Computed values

According to r2SCAN+D3(BJ)-ATM, SrCd6ZnAg3 (Amm2) (at 2 GPa) has a volume of 21 Å³/atom.
At the PBEsol level, In4 Ir1 Sc5 (P4/mmm, no. 123) (+0.5% (001) biaxial strain) shows a volume of 21 Å³/atom.